Calculated properties

crystal	theory	self-trapping energy EST for electrons [eV]	energy of the self-trapped electron level below the conduction band edge [eV]	Ti-centered electron polaron level depth [eV]
calcium ferrite-type NaScTiO4	r2SCAN	0.64	1.59	1.59